Task: estimate the PET-MAD-S 1.6 (machine-learned potential) result for orthorhombic Y2GaPb2As (Amm2).
Answer: formation enthalpy -0.65 eV per atom

Task: estimate the WC result for VNbSiN (R3m) (remark: doubtful: it includes the strain energy of another functional's geometry).
Answer: formation enthalpy -0.86 eV per atom